Simulation summary

When neutral Ga$_\text{i}$ in Ga$_{3}$P$_{2}$Bi (space group I$\bar{4}$m2) (supercell size: 30 atoms, reference: pure elements) is calculated with PET-OMAD-S (machine-learned potential), the energy of formation is 1.60 eV. We ran SevenNet-l3i5 (machine-learned potential) on neutral Se$_\text{Bi}$ (next to 1 Se and 5 Te) in a sheet of Bi$_{2}$Sb$_{2}$SeTe$_{5}$ (supercell size: 20 atoms, reference: pure elements) and found that its energy of formation is 0.91 eV.